DFT results

compound & space group & case & method & result \\
\hline
YAs$_2$P & Pm & - & DFT-PBEsol & volume 20 Å³/atom \\
Hf$_5$BN$_4$ & I4/m & under 3 GPa & BLYP & density of states within about 0.2 eV of the Fermi level 0.266 states/eV per atom \\
SiCN2 & Pmn21 & +1% biaxial strain in the (001) plane & DFT-PBEsol & theoretical band gap 1.4 eV \\
ordered TaGe$_{0.25}$Sn$_{0.75}$ & P$\bar{4}$3m & - & PET-OMat-S (machine-learned potential) & lowest optical phonon at the zone centre (negative if imaginary) -45.36 cm⁻¹ \\